formula	space group	theory	magnetization [T]
Li2CdNiF6	R3	r2SCAN+U	0.21
Cu(NO3)2	P-1	r2SCAN+U+rVV10	0.12